monoclinic CsCuAu2S2 (C2/m), anion: S; r2SCAN+rVV10; energy of hydrolysis to H2S 0.20 eV per H₂O